DFT results

Task: estimate the HSE06+D3 result for Rb2CuFeCl6 (Fm-3m).
Answer: magnetization M 0.0 μ_B/atom

Task: estimate the r2SCAN+rVV10 result for KNaTiF6 (Pna21).
Answer: magnetization M 0.0 μ_B/atom